Calculated properties

r²SCAN gives Y migration by the vacancy mechanism in Ta2AlC [P63/mmc] (starting from Y on Al's site and a vacancy of Al, whose lowest pair has Y moved to Ta's site) a magnetic moment of Y in the lowest-energy state of 0 μB, a ΔV_rel (ground state) of 11.2 Å3, a shortest Y–C interatomic distance in the most stable configuration of 2.39 Å, a shortest Y–Al interatomic distance in the most stable configuration of 2.85 Å and a shortest Y–Ta interatomic distance in the most stable configuration of 2.96 Å.